Simulation summary

CH$_2$N* → CH$_2$* + N* on the Si-terminated tetragonal MoSi$_2$(112) surface | rev-vdW-DF2 (remark: the surface itself rearranges) | r(C···N) of the scissile bond in the transition structure: 1.82 Å | rigid-slab imaginary frequency at the first-order saddle point, given as a positive number: 572 cm-1 | net Bader charge on the adsorbate in the activated complex: -2.10 e | ZPE correction to E$_a$,fwd: -0.07 eV
the reaction CH3NH* → CH3* + NH* on Ni/Si-terminated NiSi(111) | rev-vdW-DF2 | r(C···N) of the scissile bond in the transition structure: 2.25 Å | rigid-slab imaginary frequency at the first-order saddle point, given as a positive number: 524 cm-1 | net Bader charge on the adsorbate in the activated complex: -1.21 e | ZPE correction to E$_a$,fwd: -0.12 eV
dissociation step *CH$_3$NH$_2$ → *CH$_3$ + *NH$_2$ on the (10-15) facet of Ru | rev-vdW-DF2 | r(C···N) of the scissile bond in the transition structure: 1.98 Å | rigid-slab imaginary frequency at the first-order saddle point, given as a positive number: 686 cm-1 | net Bader charge on the adsorbate in the activated complex: -0.09 e | ZPE correction to E$_a$,fwd: -0.14 eV
surface reaction CH$_3$NCH_ads → CH$_3$N_ads + CH_ads on C54 TiSi$_2$(111), Si termination | rev-vdW-DF2 (remark: the surface itself rearranges) | r(C···N) of the scissile bond in the transition structure: 1.94 Å | rigid-slab imaginary frequency at the first-order saddle point, given as a positive number: 316 cm-1 | net Bader charge on the adsorbate in the activated complex: -2.22 e | ZPE correction to E$_a$,fwd: -0.10 eV
CH$_3$N* → CH$_3$* + N* on Al/Co-terminated CoAl(110) | rev-vdW-DF2 | r(C···N) of the scissile bond in the transition structure: 2.00 Å | rigid-slab imaginary frequency at the first-order saddle point, given as a positive number: 545 cm-1 | net Bader charge on the adsorbate in the activated complex: -1.46 e | ZPE correction to E$_a$,fwd: -0.10 eV